Crystal & Space group & Case & Method & Remark & Result \\
\hline
4H-SiC & P63mc & S on C's site next to a vacancy of Si, 4H polytype, charge -2, Cs symmetry & PBEsol at r2SCAN's lattice & - & average distance between the defect S atom and 3 neighboring Si atoms 2.194 Å \\
gaseous PbOCl & - & name: chlorooxolead & binary-encounter-Bethe (BEB) theory on G0W0 levels//ωB97X-D3(BJ) & not checked against measurements; too low, as an outer core shell is left out & electron-impact TICS at 12 eV 0.344 Å²; electron-impact TICS at 15 eV 1.80 Å²; electron-impact TICS at 20 eV 4.01 Å²; electron-impact TICS at 30 eV 6.82 Å²; electron-impact TICS at 50 eV 8.91 Å²; electron-impact TICS at 70 eV 9.21 Å² \\
baddeleyite (zirconium dioxide) & - & Ti$_\text{Zr}$–N$_\text{O}$ center, charge 0, spin 1/2, on the O site with 3 Zr at a mean 2.09 Å, about C1 symmetry, nucleus: O with 3 Zr at 2.14 to 2.23 Å and 1 Ti at 2.35 Å, 2.91 Å from the atom with the most spin & HSE06 & this charge is never the stable one & isotropic ¹⁷O hyperfine constant A$_{iso}$ -8.20 MHz; ¹⁷O anisotropic hfi parameter (A∥ − a)/2 -2.97 MHz; ¹⁷O quadrupole coupling constant -1.28 MHz; electric field gradient asymmetry parameter 0.50; net unpaired spin inside the atomic Voronoi polyhedron 0.018 electrons; s-orbital spin population in the atom's PAW sphere 0.001 electrons \\
GaEt3 adsorbed on amorphous HfO2 with 6.7 F per nm² & - & coverage 0.84 × 10¹⁴ cm⁻², molecular state & RPBE-D3//r2SCAN+rVV10 & not checked against measurements; one small patch, and a learned potential made the glass; the surface is metastable, as it has a lower form & binding energy to the surface (negative if bound) -1.15 eV \\
reaction Si$_2$H$_6$* → 2 SiH$_3$* on Si-terminated NbSi$_2$(10-12) precovered with 5.2 I per nm² & - & slab area 1.53 × 10⁻¹⁴ cm² per cell & RPBE//rev-vdW-DF2 & the layer rearranges into a higher form than its reference, and a lower one may exist; an adsorbed state may be short-lived; no saddle, and the path may rise further & proposed-path peak energy vs. separately adsorbed products 2.72 eV \\
amorphous SiO2 with 4.1 OH per nm² & - & Zn atom (bonded to 2 O of the surface) of the adsorbed product of the step O-H* + O-Zn(OH)* → (O)2Zn* + H2O (earlier: ZnMe2 binds at O-H and loses Me as CH4, then H2O replaces the grafted group's Me with OH, releasing CH4), coverage 0.69 per nm² & r2SCAN ΔSCF on r2SCAN+rVV10 geometries & not checked against measurements; one small patch, and a learned potential made the glass; the surface is metastable, as it has a lower form; the product may have lower forms & core-level Zn 2p3/2 binding-energy shift (relative to Zn bonded to 2 C in gaseous ZnMe2) 0.35 eV; initial-state part of the Zn 2p3/2 shift (relative to Zn bonded to 2 C in gaseous ZnMe2) 0.58 eV; final-state (screening) part of the Zn 2p3/2 shift (relative to Zn bonded to 2 C in gaseous ZnMe2) -0.23 eV \\
Ga-Zn-O in the amorphous phase (Ga:Zn at. ratio 2:1) & - & O atom (bonded to 2 Ga and 2 Zn; to 2 Ga and 1 Zn without the defect; 3.01 Å from the defect) at an O vacancy (charge 0; the missing O was bonded to 2 Ga and 1 Zn; nearest metals Ga at 1.6 Å, Zn at 1.8 Å, Ga at 2.3 Å, Ga at 2.5 Å and Zn at 3.4 Å) & r²SCAN & not checked against measurements; a learned potential made the glass; with the core hole its sign may differ & O 1s binding energy shift in the initial-state approximation, relative to the O mean in the pristine film 0.40 eV; O 1s binding energy shift without final-state effects, relative to the same atom in the absence of the defect 0.08 eV \\
rearranged bare-surface C54-TiSi$_2$(001) with 0.6 F atoms per nm² adsorbed & - & reaction 1/2 F2(g) → F(surface), periodic surface cell, 1.57 nm² in area & RPBE//r2SCAN+rVV10 & not checked against measurements; a rebuilt layer, which a real surface needn't reach & mean reaction energy between zero coverage and this coverage -3.94 eV \\